{"compound": "Fe₂CoPdB₄", "space_group": "Pm", "method": "DFT (PBEsol)", "formation energy [eV per atom]": -0.3}
{"compound": "SnCO₄", "space_group": "Cc", "system": "under biaxial strain of -1% in the (001) plane", "method": "HSE06@PBE", "calculated minimum vertical band gap [eV]": 4.325}
{"compound": "In3GaAl2N6", "space_group": "P3m1", "method": "PET-OMat-S (machine-learned potential)", "elastic constant C44 [GPa]": 64.31}
{"compound": "fergusonite YNbO₄", "space_group": "C2/c", "system": "+1.5% strain applied along the [001] axis", "method": "vdW-DF", "remark": "doubtful: this method may have relaxed the cell to another structure than the given one", "electron effective mass [m₀]": 2.17}
{"compound": "Ta₃WMo₄N₄", "space_group": "P4mm", "system": "biaxially strained by +1.5% in the (001) plane, cell otherwise fixed", "method": "DFT (r2SCAN)", "calculated energy band gap [eV]": 0.0}
{"compound": "InH₂F", "space_group": "P4/mmm", "system": "under biaxial strain of -1.5% in the (001) plane", "method": "PET-MAD-S 1.6 (machine-learned potential)", "volume [Å³ per atom]": 15}
{"compound": "ScGaN2", "space_group": "Fd-3m", "method": "DFT (PBE)", "remark": "doubtful: it includes the strain energy of another functional's geometry", "formation energy [eV per atom]": -1.0}
{"compound": "Mg₂CaCl₆", "space_group": "C2/m", "method": "PET-OMAD-S+D3(BJ) (machine-learned potential)", "volume [Å³ per atom]": 23}